Simulation summary

Bi2ZnO4 (C2/m); r²SCAN; average energy of the polar longitudinal-optic modes: 41 meV
BaSb (P-62m); r2SCAN+rVV10 and r2SCAN; average energy of the polar longitudinal-optic modes: 16 meV